Simulation summary

[DFT (PBEsol)] SrTiO3 (perovskite), (111) film at +0.5% biaxial strain, space group Cc, pseudocubic axes a ≤ b ≤ c, single domain at 0 K and fixed strain (remark: the same calculation in r2SCAN+rVV10 missed its lab check; functionals disagree on how polar it is; seems to include a switch that may be irreversible; the cell is polar, so this may be a frozen ferroelectric's response; its symmetry isn't settled; omits the quantum motion that keeps real SrTiO3 non-polar): out-of-plane ε_r between E = −1 and +1 MV/cm = 365, out-of-plane ΔP at 1 MV/cm (stiffer polarity) = 26.82 μC/cm², ESD (1 MV/cm, field normal to film, stiffer sense) = 4.14 J/cm³
[CCSD(T)//ωB97X-D3(BJ)] gas-phase dissociation AlMe2(tBu) → AlMe2 + tBu (remark: not checked against measurements): BDE(0 K) = 3.02 eV
[rev-vdW-DF2] Cl-transfer step from adsorbed SiHCl2 to the Ni(111) surface, SiHCl2* → SiHCl* + Cl* (remark: this method missed its lab check): transition-state energy relative to the adsorbed reactant = 0.03 eV
[HISS] N-doped amorphous In-Ga-O (one N_O, In:Ga = 2:1), O site with original O–In bond lengths of 2.12, 2.15, 2.24 and 2.26 Å, E_F at the CBM, referenced to ½N2 and ½O2 (remark: a learned potential made the glass; not checked against measurements, and a related check on crystals missed; one site in one model): formation energy of the defect in the +1 charge state = 4.97 eV, formation energy of the defect in the -1 charge state = 3.52 eV
[HSE06 on r2SCAN geometries] 4H-SiC (P63mc) with B on 1.56% of the Si sites (7.6×10²⁰ cm⁻³), periodic array of neutral dopants, site beside 4 C (hexagonal), at the undoped r2SCAN lattice, site symmetry 3m, no spin-orbit coupling (remark: this method missed its lab check; another form is close in energy, and other methods may prefer it): rigid-band optical effective mass of the undoped host along the c axis at the same hole density = 1.01 m_e, optical mass for E ⊥ c in the rigid-band model of the undoped crystal at matched hole density = 1.08 m_e
[HSE06 ΔSCF on r2SCAN+rVV10 geometries] α-cristobalite SiO2(101) with 4.9 single silanols per nm², Hf atom (in C16H41HfN4; bonded to 4 N, and to O of the surface) of reacted Hf(NEt2)4 (turned into C16H41HfN4 (with H from the slab, on O)), coverage 0.61 per nm² (remark: not checked against measurements; other products may be lower; less sure for a transition metal in a compound): core-level Hf 4f7/2 binding-energy shift (relative to Hf bonded to 4 N in gaseous Hf(NEt2)4) = 0.45 eV
[PBE0-D3(BJ)//ωB97X-D3(BJ)] OH⁻ formation from SnCl(OH)3 by gas-phase DEA with loss of neutral SnCl(OH)2 (remark: not checked against measurements): thermochemical threshold E_th(0 K) = 1.94 eV
[hybrid DFT (HSE06)] monoclinic IGZO (space group P2/m, monoclinic), complex formed by a Sn atom occupying a Ga lattice site and an O self-interstitial (Sn_Ga–O_i), ordered cation arrangement, most stable geometry at each charge q (remark: not checked against measurements): minimum eigenvalue of the elastic dipole tensor P(q = -1), electron chemical potential at the VBM (positive for a defect that expands the host) = 14.9 eV, middle principal elastic dipole moment at charge -1, Fermi level at VBM (sign convention: positive expands the crystal) = 23.0 eV, most positive principal value of the elastic dipole tensor for charge state -1, Fermi level pinned at the VBM (positive for an expansive defect) = 24.7 eV
[DFT (r2SCAN)] HfO2 (space group P21/c), baddeleyite structure, axes a < b < c, β = 100°, in compression along [010], other stresses relaxed: strain energy at 0.8% compressive strain = 0.6 meV atom⁻¹, strain energy at 2% compressive strain = 3.7 meV atom⁻¹, strain energy at 4% compressive strain = 14.6 meV atom⁻¹, strain energy at 6% compressive strain = 33.7 meV atom⁻¹, strain energy at 8% compressive strain = 62.3 meV atom⁻¹, strain energy at 9% compressive strain = 80.2 meV atom⁻¹
[PBE0-D3(BJ) on r2SCAN+rVV10 geometries] amorphous Si28B6P4O75 (BPSG, 3 B : 2 P : 14 Si), reaction P=O + HF → P(F)-OH of one molecule with one P=O bond, at one 1.46 Å bond picked for a low transition state and for a low product, with the attacked P bonded to 4 O, and the double bond's O to 1 P (remark: not checked against measurements; the glass is a bond-switching model): relative energy ΔE of the reactant complex (free gas + empty glass = 0) = -0.38 eV
[r2SCAN-D4//ωB97X-D3(BJ)] gas-phase dissociative ionization e⁻ + AlCl3(PMe3) → AlCl3⁺ + PMe3 + 2 e⁻ (remark: not checked against measurements): thermochemical threshold E_th(0 K) = 12.76 eV
[PBE0-D3(BJ)] gas-phase reaction Zr(CH3O)(MeCp)2(CH3) → Zr(MeCp)2(CH3) + CH3O (remark: not checked against measurements): molar reaction enthalpy at 298 K = 403.1 kJ mol⁻¹, entropy of reaction at 298 K and 1 bar = 185 J/(mol K)
[HSE06 (relaxed in HSE06) + transition-state theory with r2SCAN prefactors] substitutional H on an O site in amorphous gallium zinc oxide (Ga/Zn = 5/1), site mean (remark: a learned potential made the glass; not checked against measurements): base-10 logarithm of the transition-state-theory rate (per second) of the lowest-barrier H hop between metal neighbors, q = +1, 100 °C = -7.0, base-10 logarithm of the transition-state-theory rate (per second) of the lowest-barrier H hop between metal neighbors, q = +1, 250 °C = -1.2, base-10 logarithm of the transition-state-theory rate (per second) of the lowest-barrier H hop between metal neighbors, q = +1, 400 °C = 2.0
[rev-vdW-DF2 on r2SCAN+rVV10 geometries] a-SiN:H ([H] = 20 at.%, cell composition Si44N62H26), reaction Si-N + H2 → Si-H + H-N of one molecule with one Si-N bond, one scissile bond of 1.88 Å selected for a low-lying transition state, with 4 N around the target Si and 3 Si around the leaving N, whose other bonds are at 119° and 129° to it (remark: barely checked against measurements; the glass is a bond-switching model; probably about 0.2 eV too low, to judge by coupled cluster on molecules): E_act with respect to the molecule's most favorable state next to the bond = 1.10 eV
[B2GP-PLYP-D3(BJ)//ωB97X-D3(BJ)] gas-phase reaction e + CoCl2(OH2) → H2O⁺ + CoCl2 + 2e (remark: not checked against measurements): thermochemical threshold E_th(0 K) = 13.18 eV
[DFT (PBEsol)] KZrS2 (space group R-3m), r2SCAN structure (remark: the lattice has imaginary phonons at 295 K in one or more functionals): average carrier speed at the Fermi level = 5.32 ×10⁵ m/s
[a collision-limit estimate on r2SCAN-D4//PBE0-D3(BJ)] gas-phase reaction HfF4(OH2) → HfF4 + H2O (remark: not checked against measurements): upper-limit estimate of log10(k_∞ / s⁻¹) at T = 200 °C = 8.2, upper-limit estimate of log10(k_∞ / s⁻¹) at T = 300 °C = 9.5, upper-limit estimate of log10(k_∞ / s⁻¹) at T = 400 °C = 10.4
[PBE0-D3(BJ)//ωB97X-D3(BJ)] the gas-phase dissociation Ge(OAc)2 → Ge(OAc) + OAc (remark: not checked against measurements): BDE(0 K) = 3.96 eV
[rev-vdW-DF2//r2SCAN+rVV10] Cl-substituted β-Si3N4(10-10) (2.3 N nm⁻² removed from the bare surface, 3 Cl added per N removed), surface unit cell of 1.32 nm² (remark: a rebuilt layer, which a real surface needn't reach): shift of the vacuum level from the unmodified surface, relative to the potential deep in the slab = 0.10 eV
[hybrid DFT (HSE06)] tetragonal (P42/nmc) ZrO2 with Nd on 18.8% of the cation sites and compensating vacancies on 4.69% of the O sites, stress-free, one quasi-random Zr26Nd6O61 cell (remark: not checked against measurements; the tetragonal cell is distorted, and is tetragonal only on average; nearer to cubic than to tetragonal): direction-averaged optical permittivity = 4.56
[r2SCAN + T-matrix and Boltzmann transport] zinc-blende GeSi, Pd atom occupying a Si lattice site (PdSi), ordered cell, neutral defect density 1e20 cm⁻³ (remark: this method missed its lab check; rough, as its electronic state depends on the k-points; the real, disordered material conducts heat much less well; rough, as an atom is too loosely held to be harmonic): average rate of phonon scattering by defects at 0.5 THz from bond-stiffness changes alone = 220 ns⁻¹, average rate of phonon scattering by defects at 1 THz from bond-stiffness changes alone = 23 ns⁻¹, average rate of phonon scattering by defects at 1.5 THz from bond-stiffness changes alone = 55 ns⁻¹, average rate of phonon scattering by defects at 2 THz from bond-stiffness changes alone = 120 ns⁻¹, average rate of phonon scattering by defects at 3 THz from bond-stiffness changes alone = 97 ns⁻¹, average rate of phonon scattering by defects at 4 THz from bond-stiffness changes alone = 89 ns⁻¹
[DFT (PBEsol)] cubic Mo3Al (space group Pm-3n, cubic), randomly placed Mo atoms on Al sites, 12% of Al sites, equivalent to 3.1 per 100 total lattice sites: shortest Al–Al distance = 4.23 Å, d_min(Al–Mo) = 2.72 Å, shortest Mo–Mo distance = 2.43 Å
[HSE06 on r2SCAN+rVV10 geometries] polar orthorhombic (Pca21) ZrO2 with Gd on 6.25% of the cation sites and compensating vacancies on 1.56% of the O sites, clamped to the polar phase's (111) plane at +1% biaxial strain, in its own lowest orientation, one quasi-random Zr30Gd2O63 cell (remark: not checked against measurements): relative energy (polar Pca2_1 film = 0) = 0.0 meV per formula unit
[DFT (r2SCAN)] cubic zirconium nitride (space group Fm-3m, cubic), fully relaxed (111)[11-2] shear deformation: minimum eigenvalue of the acoustic tensor at 21% shear strain = 69.7 GPa, minimum eigenvalue of the acoustic tensor at 24.5% shear strain = 47.6 GPa
[rev-vdW-DF2//r2SCAN+rVV10] amorphous AlF3, reaction Al* + 3 F* + 2 Zn(C2H5)2(g) → Al vacancy + AlF(C2H5)2(g) + 2 ZnF(C2H5)(g) at a top Al atom (originally bonded to 5 F), 1.39 nm² cell (remark: r2SCAN+rVV10 missed its lab check on which materials etch; one site of one small amorphous model): ΔE_overall per atom removed = 4.96 eV
[DFT (r2SCAN)] single interstitial Mo atom in a-Ni50Zr50, inserted into the largest voids, then relaxed, average over sites (remark: a learned potential made the glass): q_Bader(Mo) at the energy minimum = -0.64 e, atomic volume of Mo at its relaxed site from Bader analysis = 20.3 Å3, Mo magnetic moment at the energy minimum = 0.0 μ_B, relaxed NN distance around Mo = 2.46 Å
[r2SCAN+rVV10] OSG (SiCOH) with a Si-CH2-Si to Si-O-Si ratio of 1:3 (Si32C16O48H32 cell), reaction Si-C + NH3 → Si-NH2 + H-C of one molecule with one Si-C bond, for one representative 1.85 Å Si–C bond, attacked Si coordinated by 2 O and 2 C, leaving C by 2 H and 2 Si, at 110°, 110° and 111° to the breaking bond (remark: this method missed its lab check on reaction energies; the glass is a bond-switching model): Gibbs free energy of reaction at 25 °C with each gas at 1 bar = 0.67 eV, Gibbs free energy of reaction at 400 °C with each gas at 1 bar = 1.22 eV, Gibbs free energy of reaction at 900 °C with each gas at 1 bar = 1.91 eV
[hybrid DFT (HSE06)] 2H Cu3Al martensite, with b the longer of the a and b axes (remark: not checked against measurements): areal ballistic conductance for transport normal to the (111) plane = 0.990 ×10¹⁵ S/m², direction-averaged specific Sharvin conductance = 0.981 ×10¹⁵ S/m²
[r2SCAN + Boltzmann transport with a constant mean free path] cubic LiPdIn2 (space group Fm-3m, cubic), relaxed using the r2SCAN functional (remark: this method missed its lab check): low-field Hall coefficient R_0 at T = 295 K = 1.67 ×10⁻¹⁰ m³/C
[harmonic transition-state theory on rev-vdW-DF2] CH3NH2* → CH2NH2* + H* on N/Ti-terminated TiN(100) (remark: this method missed its lab check on barriers): log₁₀ of the forward rate constant k_f (s⁻¹) at 200 °C = -3.4, log₁₀ of the forward rate constant k_f (s⁻¹) at 300 °C = -0.7, log₁₀ of the forward rate constant k_f (s⁻¹) at 400 °C = 1.2, log10 of the reverse reaction rate per site in s⁻¹ at unit coverages and 300 °C = 7.6, log10 of the reactive sticking probability at 300 °C = -9.0
[r2SCAN-D4/SMD//B3LYP-D4 with no outer waters] the aqueous equilibrium [Sb(OH)3] + C3H4O4 ⇌ [Sb(C3H2O4)(OH)(H2O)] + H2O, ligand, in any protonation state: malonate (remark: not checked against measurements, and ωB97M-V/SMD's mean absolute error on binding constants is 8.1 log units): decimal logarithm of the equilibrium constant K at 25 °C = 0.5
[PBEsol + Boltzmann transport with a constant mean free path] orthorhombic Pt5Ga3 (space group Cmmm, orthorhombic), r2SCAN-optimized geometry with lattice parameters c < a < b (remark: not checked against measurements; the lattice has imaginary phonons at 295 K in one or more functionals): Δρ_⊥/ρ_0 (orbital, averaged over three axes, Bλ = 100 T·nm) = 1.1 %, Δρ_⊥/ρ_0 (orbital, averaged over three axes, Bλ = 1000 T·nm) = 30 %, orbital Δρ_∥/ρ_0 averaged over three axes at Bℓ = 100 T·nm = 0.65 %, orbital Δρ_∥/ρ_0 averaged over three axes at Bℓ = 1000 T·nm = 19 %